DFT results

HSE06 hybrid DFT gives an O vacancy with added NH near the interface of amorphous Al₂O₃ on amorphous InGaZnO₄ (within non-crystalline Al₂O₃, 0.4 Å from interface no. 2) (remark: one site in one model; the passivant doesn't stay bonded at the defect; this method missed its lab check) an isotropic part of the 14N hyperfine tensor at the atom with the largest spin, charge state +5 of 40.9 MHz. HSE06 hybrid DFT gives N_O defect near the interface between amorphous SiO₂ and the amorphous InGaZnO₄ beneath it (site in the amorphous InGaZnO₄ film, 2.5 Å off interface 1, bonds to 1 gallium, 1 indium and 1 zinc) (remark: one site in one model; this method missed its lab check) an isotropic part of the 14N hyperfine tensor at the atom with the largest spin, charge state +2 of 33.8 MHz. HSE06 hybrid DFT gives an Al vacancy near the interface of SiO2 on the polar faces of Al0.25Ga0.75N (5.8 Å into the Al0.25Ga0.75N from interface 1, the metal face, (0001), of Al0.25Ga0.75N against SiO2, at a site bonded to 4 N) (remark: one site in one model; the defect moves or rebonds away from this site; this method missed its lab check) an isotropic part of the 14N hyperfine tensor at the atom with the largest spin, charge state +2 of 53.3 MHz. HSE06 hybrid DFT gives a Ga vacancy near the interface of an Al₂SiO₅ layer on a GaN(0001) substrate (interface 1: Ga-polar GaN(0001) against Al₂SiO₅, site 0.8 Å into GaN with 3 N and 1 O neighbours) (remark: one site in one model; this method missed its lab check) an isotropic part of the 14N hyperfine tensor at the atom with the largest spin, charge state -1 of 17.9 MHz. HSE06 hybrid DFT gives nitrogen interstitial near the heterointerface of an amorphous Al₂O₃ film on amorphous InGaZn₄O₇ (1.7 Å deep in a-InGaZn₄O₇ from interface 1, 1 Al + 2 O bonded in charge state +3, 1 O + 3 Zn bonded in charge state -1) (remark: one site in one model; this method missed its lab check) an isotropic part of the 14N hyperfine tensor at the atom with the largest spin, charge state 0 of 36.8 MHz.